- an S vacancy with added Cl near the interface of amorphous HfO2 on monolayer WS2, 1.5 Å into the monolayer WS2 from interface 1: HISS (remark: one site in one model; a metastable level in HSE06; includes a wider rearrangement of the stack; its depth differs with its charge; the same calculation in HSE06 missed its lab check) ε(0/-1) − E_VBM (monolayer WS2) 1.48 eV